Simulation summary

Calculations on Pa₅LiS₈ (C2) with r2SCAN meta-GGA yield a density of states at the Fermi level of 0.61 per eV per atom.